First-principles data

| formula | space group | case | theory | remark | volume [Å3/atom] |
|---|---|---|---|---|---|
| Mn3Fe2NiAl6 | Cmmm | - | PBEsol | - | 12.0 |
| SrInSnH (strontium indium tin hydride) | #156 | - | LDA | - | 23.0 |
| γ′-Pt3Al | - | - | MEAM (force field) | - | 14.5 |
| BaSr3Cu4Sb4 (barium strontium copper antimonide) | #12 | - | HSE06 | - | 27.1 |
| Zr4Si2CN | #164 | (0001)-plane biaxial strain: -0.75% | PBEsol | - | 15.3 |
| CuAg2C3N3Se3 | #8 | - | LDA | - | 21.7 |
| intermetallic MoCu2Ni | #123 | - | MACE-MPA-0 (machine-learned potential) | doubtful: it relaxed to a cell whose proportions differ from the given one's by over 8% | 12.9 |
| TiTaZnC (titanium tantalum zinc carbide) | #160 | - | PBEsol | - | 13.7 |